First-principles data

crystal & system & functional & remark & nuclear quadrupole interaction constant C_Q(¹¹⁵In) [MHz] & quadrupolar asymmetry \\
\hline
a-InGaZnO4 at a low density of 5.53 g/cm³ & In atom (bonded to 5 O at 2.01 to 2.32 Å), defect-free quenched configuration #4 & DFT (r2SCAN) & such values missed their lab check, which had only other elements; a learned potential made the glass; the sign means little, as η is near 1 & 268 & 0.92 \\